1. CrVO4-type InPO₄ [Cmcm, no. 63], interstitial Li (Liᵢ): DFT-HSE06 (remark: further charges may be stable) (0/+) CTL above the VBM 4.38 eV, (0/+) CTL below the CBM 0.08 eV
2. barium indium aluminum selenide (Ba₂InAlSe₅) [Cmc2₁, no. 36], (100) face, Ba₂InAlSe₅-terminated, with Ba₂InAlSe₅ beneath, from the bulk band edges: r²SCAN+rVV10 electron affinity (EA) 3.38 eV
3. samarium zinc germanide (Sm₂Zn₆Ge₃) [P6̄2m, no. 189], (101̄0) face, terminated by a half-occupied layer of Zn₂Ge, with Zn beneath: DFT-r2SCAN vacuum work function 4.46 eV
4. Li4Ca2MgSi2N6 [C2/m], Mg vacancy: DFT-HSE06 (−/2+) CTL above the VBM 0.34 eV, (−/2+) CTL below the CBM 4.24 eV, (2−/−) CTL above the VBM 1.27 eV, (2−/−) CTL below the CBM 3.32 eV